| crystal | space group | case | method | remark | isotropic hyperfine constant a of yttrium-89 [MHz] | anisotropic ⁸⁹Y hyperfine parameter b (A∥ = a + 2b) [MHz] |
|---|---|---|---|---|---|---|
| cubic Y2O3 | Ia-3, no. 206 | vacancy on the O sublattice, charge -1, spin 1/2, about C1 symmetry, nucleus: Y with 5 O at 2.25 to 2.37 Å, with the most spin | r²SCAN on HSE06 geometries | hardly checked against measurements for such a metal; the orbital term is left out, and may be large; the isotropic part lacks core polarization | -33.8 | -3.64 |